Simulation summary

HSE06@PBE gives WSTe (R3m) (+0.5% biaxial strain in the (0001) plane) a computed bandgap energy of 0.9 eV.

GFN1-xTB (tight binding) predicts that GeBi4Te7 (P-3m1) (+3% biaxial strain in the (0001) plane, other dimensions held) has an E$_{strain}$ of 17.80 meV atom⁻¹ and a direction-averaged in-plane stress σ$_{ip}$ (positive for tension) of 2.998 GPa.